First-principles data

We ran r2SCAN+rVV10 on BaKBO₃ [C2/m] and found that its magnetization M is 0.00 Bohr magnetons per atom. When magnesium aluminum nitride (Mg₃AlN) [Pm-3m] is calculated with r2SCAN, the magnetization M is 0.00 Bohr magnetons per atom. We ran r2SCAN+rVV10 on CuAu-I ordered InGaAs2 [P-4m2] and found that its magnetization M is 0.00 Bohr magnetons per atom. When Mg2GeSiN4 [I-42m] is calculated with r2SCAN, the magnetization M is 0.00 Bohr magnetons per atom. We ran r2SCAN on elpasolite Rb2KGaF6 [Fm-3m] and found that its magnetization M is 0.00 Bohr magnetons per atom. We ran HSEsol on strontium yttrium oxide (SrY₂O₄) [Pnma] and found that its magnetization M is 0.00 Bohr magnetons per atom. We ran r2SCAN on Co3Ga2Ge2 [Immm] and found that its magnetization M is 0.21 Bohr magnetons per atom. When intermetallic Fe₁₃Zn₃ [Pm-3m] is calculated with r2SCAN, the magnetization M is 2.10 Bohr magnetons per atom.